{"formula": "surface reaction MoO2(NH3)(ads) → MoO2(ads) + NH3(ads) on Mo/N-terminated β-Mo2N(001)", "xc": "rev-vdW-DF2", "Mo-N bond length in the transition state (breaking bond) [Å]": 2.67, "TS imaginary mode frequency with a frozen slab (absolute value) [cm-1]": 163, "transition-state net Bader charge of the adsorbate [e]": -0.88, "change in forward activation energy on including zero-point energy [eV]": -0.05}
{"formula": "AlMe3 adsorbed on Ge(100)-(2×1), with one SH and one H on each dimer, and every SH on the same side of the row", "case": "molecularly adsorbed at 0.78 per nm²", "xc": "ωB97M-V//r²SCAN+rVV10", "remark": "not checked against measurements; counts from the monomer, though the vapour can be largely dimers; at best metastable, as a reacted form is lower in r2SCAN+rVV10", "adsorption energy (negative if bound) [eV]": -0.78}
{"formula": "unsupported (111) nanosheet comprising 6 cationic layers of m-Hf0.5Zr0.5O2 (P21/c)", "case": "layered order with Hf and Zr each on every other plane, no surface passivation", "xc": "one-shot HSE06 on r²SCAN+rVV10 orbitals and geometries", "remark": "not checked against measurements", "surface energy σ (mean of both faces) [J m-2]": 1.29, "energy measured from that of the bulk P21/c monoclinic structure [meV per cation]": 330.0}
{"formula": "SiO2 (amorphous, 4.1 surface OH per nm²)", "case": "Cl atom (in Cl2HOSi; bonded to Si; one of 2 alike) of the adsorbed product of the step O-SiCl3* + H2O → O-SiCl2(OH)* + HCl (earlier: SiCl4 binds at O-H and loses Cl as HCl), adsorbed at a surface density of 0.69 × 10¹⁴ per cm²", "xc": "HSE06 ΔSCF on r²SCAN+rVV10 geometries", "remark": "its lab check passed, but had no case like this; one small patch, and a learned potential made the glass; the surface is metastable, as it has a lower form; the product may have lower forms", "Cl 2p3/2 XPS binding energy referred to the vacuum level of the surface before adsorption and calibrated to a single measured peak [eV]": 205.94}
{"formula": "e + ScS → Sc+ + S- + e (ion-pair production, gas phase)", "xc": "r²SCAN-D4//ωB97X-D3(BJ)", "remark": "not checked against measurements; an electronic state is unsure", "thermochemical onset at 0 K [eV]": 9.33}
{"formula": "the gas-phase reaction Si(OCH3)3(CH2CH2CH3) + Si(OH)(CH3)(OSiH3)2 → Si(CH3)(OSiH3)2(OSi(OCH3)2(CH2CH2CH3)) + CH3OH", "case": "second reactant: a molecular model of a silanol beside a methyl; surface modeled: a low-k organosilicate", "xc": "ωB97X-D3(BJ)", "entropy change of the reaction at 298 K and 1 bar [J/(mol K)]": -59.2, "ΔZPE_rxn [kJ mol⁻¹]": 4.2}
{"formula": "gas-phase reaction ZrCl3(OSiH3) → ZrCl2(OSiH3) + Cl", "xc": "ωB97M-V//PBE0-D3(BJ)", "remark": "not checked against measurements", "bond dissociation enthalpy, ΔH_298 [kJ mol⁻¹]": 483.6, "Gibbs free energy of reaction at 298 K and 1 bar [kJ mol⁻¹]": 436, "Gibbs free energy of reaction at 500 K and 1 bar [kJ mol⁻¹]": 404, "Gibbs free energy of reaction at 700 K and 1 bar [kJ mol⁻¹]": 372}
{"formula": "InGaZnO4 in the amorphous phase", "case": "O atom (bonded to 3 In and 1 Zn; 2.94 Å from the defect) at interstitial H (charge +1; as a hydroxyl; nearest metals Ga at 2.3 Å, Zn at 2.5 Å, Zn at 2.5 Å, In at 2.6 Å and Zn at 2.7 Å)", "xc": "r2SCAN", "remark": "not checked against measurements; a learned potential made the glass; without the cell's charged background, about 0.2 eV higher per unit of positive charge; with the core hole its sign may differ", "O 1s BE shift (initial state only) vs. mean O BE of the defect-free film [eV]": -0.05, "change in the atom's initial-state O 1s binding energy on introducing the defect [eV]": 0.27}
{"formula": "SiO2/Si(001)", "case": "Si dangling bond (backed by three Si, a centre of the Pb family) near the interface, 0.9 Å into the Si from interface 1, total charge +1, reaction: Si-H + H on an anion → bare Si + H2", "xc": "HSE06 + transition-state theory with a kT/h prefactor", "remark": "one path at one site in one model; the H2 is bound to the site; may include a change elsewhere in the stack; this method missed its lab check", "log10(k_rev/s⁻¹) with zero-point energy correction at 125 °C": 7.1, "log10(k_rev/s⁻¹) with zero-point energy correction at 400 °C": 9.7}
{"formula": "Ni on the Al site at the Σ3 (111)[1-10] symmetric tilt grain boundary of CsCl-type NiAl", "case": "7.04 solutes per nm² of boundary", "xc": "LAK + Landauer transport", "remark": "the same calculation in r2SCAN missed its lab check on pure metals' clean boundaries; may not be converged", "ΔγGB (specific resistance change from the clean GB) [fΩ m²]": 0.592, "resistance-area product [fΩ m²]": 1.31, "mean probability of electron backscattering at the interface [%]": 58.5, "Landauer–Büttiker conductance per unit area [×10¹⁵ S/m²]": 0.4469}
{"formula": "clean Ag(111)", "case": "ordered monolayer of the carboxylic acid C19H38O2 (R-COOH → RCOO* + ½ H2, R = octadecyl), packing density 5.56 molecules/nm², 2 per supercell", "xc": "r²SCAN+rVV10 on rev-vdW-DF2 geometries", "remark": "this kind of calculation missed its lab check; such changes were mostly too negative", "work function change upon coating [eV]": -0.21}
{"formula": "CH3C(O)CHCCH2_ads on molybdenum (321)", "xc": "r²SCAN+rVV10//rev-vdW-DF2", "remark": "the same calculation in rev-vdW-DF2 missed its lab check", "adsorption energy E_ads (negative = bound) [eV]": -5.11, "ΔE_form with CH4, H2O and H2 gases as the energy reference [eV]": 3.00}
{"formula": "the reaction SiI2N(C(CH3)(NCH3))(CH3)* → Me-amd* + SiI2* on Si-terminated IrSi(011) (axes b < a < c)", "case": "Me-amd: N,N'-dimethylacetamidinate", "xc": "optB88-vdW//rev-vdW-DF2", "remark": "not checked against measurements", "reaction energy with each species adsorbed separately [eV]": -0.34}
{"formula": "Si vacancy near the interface of SiO2 on 4H-SiC(11-20)", "case": "0.7 Å into the 4H-SiC from interface 2, at a site bonded to 3 C + 1 O", "xc": "HSE06", "remark": "one site in one model; the defect moves or rebonds away from this site", "net spin moment of the cell at charge +1 [μB]": 1, "closest O···C approach across the vacancy at charge state +1 [Å]": 1.42, "largest local magnetic moment by Hirshfeld analysis, on C, charge state +1 [μB]": 0.56}
{"formula": "an adatom of Bi on free-standing monolayer 1T-SnS2", "xc": "HSE06", "remark": "a carrier spreads over the cell; such sites, shapes and spins missed their lab check", "total spin magnetization for charge state 0 [μB]": 1, "dNN(Bi–S), q = 0 [Å]": 2.65, "elevation of the bismuth atom above the sheet's outer plane of atoms with charge 0 [Å]": 0.84, "Bader net charge on bismuth in charge state 0 [e]": 1.02}
{"formula": "the transition state for diffusion of H into the Ir(100) surface", "case": "1.7 H atoms/nm², between its most stable site on the surface and that up to 2.15 Å deep", "xc": "rev-vdW-DF2", "remark": "the real surface reconstructs, unlike this one", "maximum atomic displacement d_max in the host [Å]": 0.36, "host deformation energy [eV]": 0.69}
{"formula": "Si2N2O/Si(001)", "case": "Si dangling bond (backed by three Si, a centre of the Pb family) near the interface, 0.8 Å into the Si from interface 1, total charge +1, reaction: among the atoms of Si-H + H in a bond of the channel, a step that breaks Si-H and forms Si-Si and H-H", "xc": "HISS", "remark": "one path at one site in one model; the H2 is bound to the site; the same calculation in HSE06 missed its lab check", "ΔE = E_final − E_initial [eV]": 0.69}
{"formula": "gaseous WOI⁻", "case": "anion of: iodooxotungsten", "xc": "ωB97M-V//ωB97X-D3(BJ)", "remark": "a ground state's spin is unsure", "2S+1 (ground state)": 3}
{"formula": "4H-carborundum", "case": "carbon-on-silicon antisite complexed with magnesium on the silicon site, 4H polytype, charge 0, C1 but nearly Cs symmetry, local vibrational mode: the 2nd highest of 4", "xc": "RPBE at r²SCAN's lattice", "remark": "the ground state's spin is unsure; may lie within the host's longitudinal optical band", "harmonic frequency [cm-1]": 972}
{"formula": "clean Cu(111)", "case": "O atom (bonded to O, and to 2 Cu of the surface; one of 2 alike) of intact adsorbed O3, adsorbed at a surface density of 1.14 × 10¹⁴ per cm²", "xc": "r²SCAN+rVV10", "remark": "at best metastable, as a reacted form is lower", "length of the O–O bond [Å]": 1.43, "shortest O–Cu_surf bond distance [Å]": 1.94, "length of the longest bond from oxygen to surface copper [Å]": 2.04, "height above the topmost non-hydrogen atom of the adsorbate-free surface [Å]": 1.6}
{"formula": "vacancy of Se in free-standing monolayer MoSSe (Janus 2H)", "xc": "dielectric-dependent range-separated hybrid r²SCAN", "remark": "such values missed their lab check", "(+1/0) level relative to the valence band maximum [eV]": -0.01, "donor ionization energy (+1/0) [eV]": 2.60, "Fermi-level position of the +1/0 charge-state transition, with the vacuum level as zero [eV]": -6.34, "acceptor ionization energy (0/-1) [eV]": 1.86, "(0/-1) level's depth below the conduction band minimum [eV]": 0.73, "Fermi-level position of the 0/-1 charge-state transition, with the vacuum level as zero [eV]": -4.47}
{"formula": "Ru(acac)2(CO)2 adsorbed on Ru(0001) precovered with 15.7 Si per nm²", "case": "1.59 nm² cell, acac: acetylacetonate", "xc": "optB88-vdW//rev-vdW-DF2", "remark": "the same calculation in rev-vdW-DF2 missed its lab check on clean surfaces; the search may have missed a lower arrangement of the layer", "adsorption energy E_ads (negative = bound) [eV]": -1.10}
{"formula": "SiH4 adsorbed on Si-terminated PtSi(011) (axes b < a < c)", "xc": "detailed balance with unit sticking on rev-vdW-DF2", "remark": "this method missed its lab check on binding energies", "log10 of the thermal desorption rate constant k_des in s⁻¹ at 200 °C": 11.7, "log10 of the thermal desorption rate constant k_des in s⁻¹ at 300 °C": 12.0, "log10 of the thermal desorption rate constant k_des in s⁻¹ at 400 °C": 12.1}
{"formula": "bare TiN(100)", "case": "reaction MoOF4 → MoOF4* (between the inhibitors) at a full inhibitor layer of butanethiol (bound by BuSH → C4H9S* + ½ H2; 5.6 per nm²), less one molecule per cell,, 1.78 nm² cell, gas at 10 Pa", "xc": "transition-state theory on optB88-vdW//r²SCAN+rVV10", "remark": "not checked against measurements; from a constrained structure, not a true saddle; the adsorbed precursor is ionized, so this holds only at about one per cell; the reference layer relaxed to a lower form; the top may be a constrained point on the way into the layer; with estimated vibrations", "log10 of the rate constant from the adsorbed state in s⁻¹ at 400 °C": 8.2}